First-principles data

Q: What does ωB97M-V//ωB97X-D3(BJ) give for O-atom loss on electron ionization of gaseous SbO2Cl (products: SbOCl⁺ + O + 2 e⁻) (remark: not checked against measurements; unsure, as CCSD(T) disagrees)?
A: The 0 K thermochemical threshold energy is 11.93 eV.

Q: What does transition-state theory on r2SCAN+rVV10 with PBEsol's prefactor give for a single Ru adatom on Ta(110) with Ni in a quarter of its top layer (remark: not checked against measurements; the slab's magnetism may be an artefact; the added element's arrangement is assumed)?
A: The hopping rate per path in the easiest direction at 25 °C is 5.5e-08 s⁻¹, the hopping rate per path in the easiest direction at 100 °C is 0.00051 s⁻¹, the hopping rate per path in the easiest direction at 250 °C is 17 s⁻¹ and the hopping rate per path in the easiest direction at 400 °C is 5500 s⁻¹.

Task: estimate the HSE06 ΔSCF on r2SCAN+rVV10 geometries result for a C atom (in CH2O2; bonded to H and 2 O, and to Si of the surface) of reacted HCOOH (inserted into a surface Si-Si bond) on Cl-terminated Si(100)-(2×1) (one Cl per dimer atom) (adsorption density 0.85 nm⁻²) (remark: other products may be lower).
Answer: C 1s core-level binding energy (CLBE, from the surface's pre-adsorption vacuum level, aligned to one measured peak) 292.60 eV

Q: What does r2SCAN give for a periodically ordered alloy containing 1 Mg_Al per 8 Al lattice sites in AlN (aluminium nitride) [P63mc] (wurtzite-type, uncharged Al7MgN8 cell in space group P3m1, [0001] tensile loading with all other stresses relaxed to zero)?
A: The volume change at 1% tensile strain is 0.5 %, the volume change at 2.5% tensile strain is 1.4 %, the volume change at 5% tensile strain is 3.0 %, the volume change at 7.5% tensile strain is 4.7 %, the volume change at 10% tensile strain is 6.7 % and the volume change at 12.5% tensile strain is 8.8 %.